Calculated properties

- TaN(001)/amorphous Al2O3/TaN(001) with an excess of 4.8 O atoms nm⁻², N atom (bonded to 5 Ta at 2.17 to 2.32 Å; in the electrode's outer plane) in a stack: LAK ΔSCF on r²SCAN geometries (remark: atoms' shifts narrowly missed their lab check; one small model of the interface; the stack has a lower, rebuilt form) EB(N 1s) relative to EF, calibrated to one measured peak 397.43 eV, ΔBE (N 1s, vs. electrode-interior mean) -0.68 eV